Computed values

When a film of SrHfO$_3$(001) [Pnma] on InGaAs$_2$(100) [P$\bar{4}$m2] [zincblende (110)], fit 3 is calculated with r²SCAN+rVV10 with HSE06 band edges, the valence band offset E$_v$(film) − E$_v$(substrate) is -3.74 eV and the conduction band offset E$_c$(film) − E$_c$(substrate) is 1.45 eV.
We ran r²SCAN on Ti$_3$P (120) (P4$_2$/n) and found that its surface energy per unit area is 2.2 J/m².
We ran r²SCAN+rVV10 on Ru(0001) [P6$_3$/mmc]/SnO$_2$(110) [P4$_2$/mnm] (remark: this method failed a lab check: work of separation) and found that its W$_{sep}$ is 2.16 J/m².
When Be3Ga8GeSi2B2As16 (P-4) is calculated with r²SCAN, the magnetic moment per atom is 0.0 μ_B/atom.
We ran r²SCAN on Fe$_2$CoB$_2$ (P4/mbm) and found that its magnetic moment per atom is 1.2 μ_B/atom.
When In0.25Ga0.75As0.75Sb0.25/AlAs0.3125Sb0.6875 on InP(001) is calculated with HSE06 with spin–orbit coupling, the conduction band offset E$_c$(second layer) − E$_c$(first layer) is 0.673 eV, the valence band offset E$_v$(first layer) − E$_v$(second layer) is 0.117 eV, the calculated band gap of the first layer is 0.534 eV and the calculated band gap of the second layer is 1.32 eV.
When a film of LiCl(100) [Fm$\bar{3}$m] on LaSF(001) [P4/nmm] is calculated with r²SCAN+rVV10 with HSE06 band edges, the valence band offset E$_v$(film) − E$_v$(substrate) is -1.28 eV and the conduction band offset E$_c$(film) − E$_c$(substrate) is 4.26 eV.
When BeGeN2 (P3m1) is calculated with r²SCAN+rVV10, the W$_{ad}$ on Ag(111) (r²SCAN+rVV10) is 1.42 J/m², the r2SCAN+rVV10 interfacial energy with Ag(111) is 1.62 J/m² and the r2SCAN+rVV10 wetting ratio with Ag(111) is 0.60.